Computed values

| crystal | space group | case | functional | remark | result |
|---|---|---|---|---|---|
| L12 PtNi3 | No. 221 | Zr_Ni, substituted fraction x = 1/24 | DFT (r2SCAN) | - | average DOS within approximately ±0.4 eV of the Fermi level 1.112 states/eV per atom; spin polarization near E_F -67.55 %; net spin magnetisation per cell 19.32 Bohr magnetons; maximum atom-resolved spin moment 0.882 Bohr magnetons |
| Nb2MoCN2 | P3m1 | Sb substituting for Nb (next to 3 C and 3 N), 1 in 8 | AM05 | - | average DOS within approximately ±0.4 eV of the Fermi level 0.144 states/eV per atom |
| YbGa2Al2 | I4/mmm | neutral Ga vacancy, 25-atom cell | DFT (r2SCAN) | doubtful | average DOS within approximately ±0.4 eV of the Fermi level 1.535 states/eV per atom |
| HfPd5Cu2 | No. 12 | Pd_Cu^0, calculated in a cell of 32 atoms | hybrid DFT (HSE06) | - | average DOS within approximately ±0.4 eV of the Fermi level 0.138 states/eV per atom |
| YCrPt6 | No. 123 | V_Pt^0 (next to 4 Cr and 8 Pt), calculated in a cell of 32 atoms | DFT (r2SCAN) | - | average DOS within approximately ±0.4 eV of the Fermi level 0.883 states/eV per atom; spin polarization near E_F 36.10 %; maximum atom-resolved spin moment 3.224 Bohr magnetons |
| ScCu2Zn10 | No. 2 | V_Cu^0, calculated in a cell of 26 atoms | DFT (PBEsol) | - | average DOS within approximately ±0.4 eV of the Fermi level 0.377 states/eV per atom |
| Sc2AgGa2 | No. 12 | Ti_Sc (next to 4 Ag and 6 Ga), substituted fraction x = 1/12 | DFT (r2SCAN) | - | average DOS within approximately ±0.4 eV of the Fermi level 0.605 states/eV per atom |
| TaSe2 | No. 187 | Y_Ta (site 3 of 3), Y doping level: 25% | mBEEF | - | average DOS within approximately ±0.4 eV of the Fermi level 0.704 states/eV per atom |
| Y2Pd12BiSb | No. 139 | - | BEEF-vdW | - | average DOS within approximately ±0.4 eV of the Fermi level 0.467 states/eV per atom; mixing enthalpy with respect to P4/mmm YPd6Sb and P4/mmm YPd6Bi 0.300 meV/atom |
| Sc3RhGa2 | No. 123 | V_Ga^0, calculated in a cell of 24 atoms | hybrid DFT (HSE06) | - | average DOS within approximately ±0.4 eV of the Fermi level 0.389 states/eV per atom |
| A15 Ti3Ir | Pm-3n | Au substituting for Ir, 1 in 8 | DFT-LDA | - | average DOS within approximately ±0.4 eV of the Fermi level 1.350 states/eV per atom |
| Mg9Si5 | P63/m | In substituting for Si (site 3 of 3), 1 in 10 | rSCAN | - | average DOS within approximately ±0.4 eV of the Fermi level 0.157 states/eV per atom |
| MgZr2Sn | I4/mmm | - | r2SCAN+SOC | - | average DOS within approximately ±0.4 eV of the Fermi level 0.617 states/eV per atom |
| Hf3Ta3NbC7 | No. 1 | - | DFT (r2SCAN) | - | average DOS within approximately ±0.4 eV of the Fermi level 0.260 states/eV per atom |
| Sc2CoSiGe | No. 12 | - | DFT (r2SCAN) | - | average DOS within approximately ±0.4 eV of the Fermi level 0.599 states/eV per atom |
| Nb6MnRh | No. 200 | - | MS-B86bl | - | average DOS within approximately ±0.4 eV of the Fermi level 0.877 states/eV per atom |
| Ni3AuC | No. 221 | - | DFT (PBEsol) | - | average DOS within approximately ±0.4 eV of the Fermi level 0.892 states/eV per atom; spin polarization near E_F -4.09 %; maximum atom-resolved spin moment 0.076 Bohr magnetons |
| Hf3TiSe4Te4 | No. 156 | - | rev-vdW-DF2 | - | average DOS within approximately ±0.4 eV of the Fermi level 0.342 states/eV per atom |
| La6Pd9Au3Si2Sb10 | No. 1 | intermediate pair configuration | DFT (PBEsol) | - | average DOS within approximately ±0.4 eV of the Fermi level 0.363 states/eV per atom |
| SrAu2AgZn2 | P-3m1 | neutral Sr vacancy, 36-atom cell | HISS | doubtful | average DOS within approximately ±0.4 eV of the Fermi level 0.321 states/eV per atom |
| Fe3Al | No. 225 | Zn_Fe (next to 8 Fe), substituted fraction x = 1/24 | DFT (r2SCAN) | - | average DOS within approximately ±0.4 eV of the Fermi level 0.748 states/eV per atom; spin polarization near E_F -53.80 %; maximum atom-resolved spin moment 2.690 Bohr magnetons |
| YHfNi | No. 129 | V_Ni^0, calculated in a cell of 24 atoms | DFT (r2SCAN) | - | average DOS within approximately ±0.4 eV of the Fermi level 0.887 states/eV per atom |
| BaAu12 | No. 12 | - | r2SCAN+D3(BJ)-ATM+SOC | - | average DOS within approximately ±0.4 eV of the Fermi level 0.246 states/eV per atom |
| HfNiAuAl | P-3m1 | Sc substituting for Hf, 1 in 8 | DFT (r2SCAN) | - | average DOS within approximately ±0.4 eV of the Fermi level 0.398 states/eV per atom |
| Ta2Co3Al3 | No. 115 | - | DFT (PBEsol) | - | average DOS within approximately ±0.4 eV of the Fermi level 1.018 states/eV per atom; spin polarization near E_F -5.22 %; maximum atom-resolved spin moment 0.493 Bohr magnetons |
| La4Ni3Bi8 | P-4m2 | Sn substituting for Bi (site 2 of 4), 1 in 16 | DFT (PBEsol) | - | average DOS within approximately ±0.4 eV of the Fermi level 0.702 states/eV per atom |
| pyrochlore iridate Y2Ir2O7 | - | N_O (next to 2 Ir), substituted fraction x = 1/28 | hybrid DFT (HSE06) | - | average DOS within approximately ±0.4 eV of the Fermi level 0.161 states/eV per atom |
| TaWSSe3 | No. 187 | - | optB88-vdW | - | average DOS within approximately ±0.4 eV of the Fermi level 0.405 states/eV per atom |
| MnGaGe | No. 129 | Co_Ge, substituted fraction x = 1/8 | DFT (PBEsol) | - | average DOS within approximately ±0.4 eV of the Fermi level 0.494 states/eV per atom; spin polarization near E_F -15.27 %; net spin magnetisation per cell 15.78 Bohr magnetons; maximum atom-resolved spin moment 2.033 Bohr magnetons |
| Ti6CuGa2 | P-62m | Hf substituting for Ti (12-fold site), 1 in 18 | DFT (r2SCAN) | - | average DOS within approximately ±0.4 eV of the Fermi level 1.039 states/eV per atom |
| Mg2Zn3Ga4 | Fmmm | In substituting for Ga, 1 in 16 | HSE12s | - | average DOS within approximately ±0.4 eV of the Fermi level 0.318 states/eV per atom |
| Sr2RuZnO6 | No. 87 | - | DFT (PBEsol) | - | average DOS within approximately ±0.4 eV of the Fermi level 0.386 states/eV per atom; spin polarization near E_F 64.88 %; maximum atom-resolved spin moment 1.059 Bohr magnetons |